Simulation summary

1. acid-hydrolytic rupture of the Si–N linkage of Si(OH)3-NHSi(NH2)3 (a molecular model of silicon nitride) by H3O⁺ in aqueous media, 1 M etchant, 3 more waters treated explicitly, associative channel: ωB97M-V/C-PCM//B3LYP-D4 (remark: this method missed its lab check) Gibbs energy of the product complex relative to the separated reactants (25 °C) -62.9 kJ/mol
2. interstitial H near the interface of ZrO2/SiO2 on Si(001), 1.3 Å into the amorphous SiO2 from interface 1, the upper (001) face of Si against SiO2, bonded to 1 O at charge +1, bonded to 1 Si at charge -1: HSE06 (remark: one site in one model; its rebonding leaves an atom further out short of a bond) net spin moment (charge state 0) 1 μB, length of the H atom's shortest bond, to Si (charge state 0) 1.477 Å, intrinsic atomic orbital (IAO) charge of the H atom (charge state 0) -0.16 e, largest Hirshfeld spin of one atom, on Si (charge state 0) 0.48 μB
3. polar orthorhombic (Pca21) HfO2 with Ca on 3.12% of the cation sites and W on 3.12% of the cation sites, stress-free, one quasi-random Hf30CaWO64 cell: LDA mean static permittivity (at fixed strain) 21.7, static permittivity along the long axis a (at fixed strain) 19.6, static permittivity along b (at fixed strain) 23.9, static permittivity along the polar axis c (at fixed strain) 21.6
4. zinc oxide (ZnO) (space group P63mc), (0001) facet, wurtzite, 20.9 Å slab relaxed in a 1×1 surface cell, cleaved between planes 1.98 Å apart, O-terminated face (opposite face Zn-terminated), outermost O atom: r2SCAN (remark: may depend on the slab's thickness) outward displacement from the bulk site -0.28 Å, lateral displacement from the bulk site 0.00 Å, Bader charge -1.15 e, shortest O-Zn distance 1.898 Å
5. surface of amorphous InGaZnO4, initially bare, where 0.9 O per nm² are each replaced by 2 F, recoil ejection of InF from the surface, kick along the outward normal to the group InF as a whole with ligands that it shared with its neighbours, which has 3 In-O and 1 F-Ga bonds to the surface and whose In lies 1.10 Å below the highest atom, 1.16 nm² cell at 0 K, one trajectory after a recoil of 13.1 eV: r²SCAN molecular dynamics (remark: a learned potential made the glass) magnetic moment within the InF's atomic spheres (at 132.43 fs) 0.32 μB, magnetic moment within the InF's atomic spheres (at 174.42 fs) 0.12 μB
6. single Mn adatom at a type-A step edge (square microfacet) of Ag(111): RPBE (remark: the same calculation in r2SCAN+rVV10 missed its lab check on metal adatoms; the adatom is metastable, as it's lower once it enters or rearranges the surface) adsorption energy at the step's foot, from the free atom (negative if bound) -2.042 eV
7. non-crystalline In-Ga oxide of metal composition In:Ga = 3:1, In atom (neighbours O at 2.07, 2.11, 2.22 and 2.32 Å; H at 1.97 Å; nearest metal In at 3.33 Å; 1.97 Å from the defect) at an O vacancy holding one H (charge -1; as H on metal; the missing O was bonded to 4 In; nearest metals In at 2.0 Å, In at 2.3 Å, In at 2.3 Å, In at 2.3 Å and In at 3.6 Å): r2SCAN (remark: not checked against measurements; a learned potential made the glass; it may ionize in a larger cell; metals trap two of the electrons, and in HSE06 such forms are almost never as stable as charge +1; without the cell's charged background, about 0.2 eV higher per unit of positive charge; with the core hole its sign may differ) initial-state In 1s binding-energy shift (relative to its element's mean in the defect-free film) 0.78 eV, initial-state In 1s binding-energy shift (relative to the same atom without the defect) 0.39 eV
8. non-crystalline In-Zn oxide of metal composition In:Zn = 2:1, O atom (bonded to 4 In; 3.00 Å from the defect) at interstitial H (charge -1; as H on metal; nearest metals Zn at 2.0 Å, In at 2.0 Å, Zn at 2.0 Å, Zn at 2.3 Å and Zn at 3.1 Å): HSE06 on r²SCAN geometries (remark: such values missed their lab check; a learned potential made the glass; it may ionize in a larger cell; usually not the lowest form at this charge) quadrupole coupling C_Q of ¹⁷O 2.08 MHz
9. glassy Ga2O3, one Ar atom, guest in the most stable position of one cell, its centre 1.28 Å from the nearest atom of the empty glass, nearest guest–host pair Ar–O at 2.69 Å: PBE0-D3(BJ) on r²SCAN+rVV10 geometries (remark: not checked against measurements; a learned potential made the glass; bonds of the glass change) solution energy (from the free gas, negative if bound) 1.12 eV
10. one V atom on free-standing monolayer 1H-WS2 with two neighbouring empty S columns: HSE06+rVV10 on r²SCAN+rVV10 geometries (remark: not checked against measurements; leaving the opening costs more) barrier to pass through the sheet from where it lands 2.14 eV
11. V on Mo's site in amorphous MoN, mean over sites: PBEsol on r²SCAN geometries (remark: not checked against measurements; a learned potential made the glass) substitution energy (against bulk V and bulk Mo) -1.10 eV
12. initially bare Mo(110), then modified (added H: 10.7 per nm²), recoil ejection of H from the surface, kick along the outward normal to the H atom, which has 3 H-Mo bonds to the surface and is outermost, 0.84 nm² cell at 0 K: r²SCAN molecular dynamics (remark: this method missed its lab check on differences between elements' cohesive energies; from the kinematics of one elastic head-on hit from behind, so not a sputtering threshold) minimum He ion energy to give the threshold recoil 5.01 eV, minimum Ne ion energy to give the threshold recoil 17.8 eV, minimum Ar ion energy to give the threshold recoil 33.5 eV, minimum Kr ion energy to give the threshold recoil 68.5 eV, minimum Xe ion energy to give the threshold recoil 106 eV, minimum electron energy to give the threshold recoil 1.48 keV
13. ordered Mg0.75Cd0.25Te (space group P-43m), yttrium at the magnesium position, ordered alloy: DD-RSH-CAM (remark: this method missed its lab check) lowest stable charge -1 e
14. a-InGaZnO (In:Ga:Zn = 1:1:4), O atom (neighbours Zn at 1.93 Å (which has 3 O), Zn at 1.96 Å (4 O), Zn at 1.97 Å (4 O), Zn at 2.13 Å (5 O); 2.8 Å from the defect) at an O vacancy holding two H (charge 0; as two H on metals; the missing O was bonded to 1 In, 1 Ga and 2 Zn; nearest metals Ga at 1.8 Å, Zn at 2.1 Å, In at 2.4 Å, Zn at 2.6 Å and Ga at 3.3 Å): r²SCAN ΔSCF (remark: not checked against measurements; a learned potential made the glass) core-level O 1s binding-energy shift (relative to its element's mean in the defect-free film) -0.01 eV
15. theta-Al2O3 (space group C2/m), Ga on Al's site next to Si on Al's site, charge 0, spin 1/2, on the Al site with 4 O at a mean 1.77 Å and the Al site with 4 O at a mean 1.77 Å, about C1 symmetry, nucleus: O with 1 Si at 1.72 Å and 3 Al at 1.99 to 2.13 Å, 1.72 Å from the atom with the most spin: PBEsol on HSE06 geometries (remark: this charge is never the stable one) isotropic ¹⁷O hyperfine coupling a -84.3 MHz, axial ¹⁷O hyperfine coupling b (A∥ = a + 2b) -6.29 MHz, quadrupole coupling eQVzz/h of ¹⁷O -3.28 MHz, net spin on the atom (in its Voronoi cell) 0.056 electrons
16. Sr/Mo co-doped tetragonal HfO2 (P42/nmc) with 6.25% Sr and 6.25% Mo on the cation sites, cell and ions relaxed to zero stress, single Hf28Sr2Mo2O64 SQS cell: HSE06 (remark: the same calculation in r2SCAN+rVV10 missed its lab check; the tetragonal cell is distorted, and is tetragonal only on average) mean static permittivity (at fixed strain) 30.8, lowest principal static permittivity (at fixed strain) 23.7, middle principal static permittivity (at fixed strain) 31.0, highest principal static permittivity (at fixed strain) 37.7
17. BN in the cubic F-43m structure with 6.25% of the B atoms replaced by Sn (5.3×10²¹ cm⁻³), neutral dopants on a regular lattice, r2SCAN cell of the dopant-free crystal, SOC off: HSE06 on r²SCAN geometries (remark: not checked against measurements) Fermi level above the conduction band edge (undoped host with as many electrons in jellium) 1.209 eV
18. near-interface Si vacancy at pseudomorphic Ge on Si(001), site with 4 bonded Si neighbours, 7.5 Å into Si from interface 1: TASK (remark: one site in one model; shallow levels aren't counted) stable charge across the gap of Ge -2 e
19. titanium aluminide (TiAl) (space group P4/mmm), L1₀ structure, [110] tensile loading, all other stress components relaxed: r2SCAN strain energy (at 1% tensile strain) 0.8 meV/atom, strain energy (at 2.5% tensile strain) 5.0 meV/atom, strain energy (at 5% tensile strain) 18.2 meV/atom
20. extra Ge atom in methyl-doped organosilicate glass (SiCOH) at one CH3 to three Si, defect charge +2, E_F at mid-gap, mean over cells (lowest-energy site in each): PBEsol on r²SCAN geometries (remark: not checked against measurements; the glass is a bond-switching model) solution energy (against bulk Ge) 4.10 eV, solution energy (against a free Ge atom) -0.05 eV
21. one Xe atom on free-standing graphene with a ten-atom hole (two fused rings) whose 8 rim atoms each carry one H, at the penetration transition state: r²SCAN+rVV10 widening of the opening (mean in-plane move of the nearest H atoms away from the guest) 0.08 Å
22. homogeneous gas reaction in which PtCl2(CO)2 oxidatively adds H2S to afford PtH(SH)Cl2(CO)2: ωB97X-D3(BJ) Hirshfeld charge on the Pt in the product 0.41 e
23. a-SiO2 with F coverage of 4.1 nm⁻², O atom (bonded to C and Si; one of 3 alike) of intact adsorbed (3-aminopropyl)triethoxysilane, at a coverage of 0.69/nm²: PBEsol ΔSCF on r²SCAN+rVV10 geometries (remark: not checked against measurements; one small patch, and a learned potential made the glass; the surface is metastable, as it has a lower form) core-level O 1s binding-energy shift (relative to O bonded to C and Si in gaseous APTES) 0.62 eV
24. vanadium nitride (VN) (space group P-6m2), solute Ge atoms, element-rich limits at μ_i = μ_i(pure element) or where a vacancy formation energy reaches zero, other compounds neglected: PBEsol on r²SCAN geometries (remark: the same calculation in r2SCAN missed its lab check; this route is in doubt) equilibrium activation energy of diffusion by V vacancies, from its most stable site (V-rich) 7.65 eV, equilibrium activation energy of diffusion by N vacancies, from its most stable site (V-rich) 4.31 eV, equilibrium activation energy of diffusion by V vacancies, from its most stable site (N-rich) 4.42 eV, equilibrium activation energy of diffusion by N vacancies, from its most stable site (N-rich) 12.11 eV